1. Cu2InAlO4 in #10, ε_biax = +1% in the (100) plane, all other strains zero: PBEsol+U computed lowest direct band-gap energy E_dir 1.246 eV
2. In3Al2Sb3As2 in #8, pressure: 1.5 GPa: TASK computed lowest direct band-gap energy E_dir 1.229 eV
3. Tl2Te (dithallium telluride) in #164: HSE06 hybrid DFT computed lowest direct band-gap energy E_dir 0.890 eV
4. wurtz-stannite MgCu2SiSe4, uniaxially strained by +1% along [010], zero transverse strain: r2SCAN meta-GGA computed lowest direct band-gap energy E_dir 1.302 eV